| formula | space group | theory | remark | top zone-centre optical mode [cm^-1] |
|---|---|---|---|---|
| rhombohedral In₃Al₂P₃As₂ | R3m | r2SCAN | without LO-TO splitting | 438 |
| rhombohedral Na₅CuSbAs | R3m | HSE06 | without LO-TO splitting | 273 |
| hexagonal Ru₂Si | P6̄2m | PBEsol | without LO-TO splitting | 469 |
| tetragonal Ti₃Cu₂ | I4/mmm | PET-OMat-S (machine-learned potential) | without LO-TO splitting | 294 |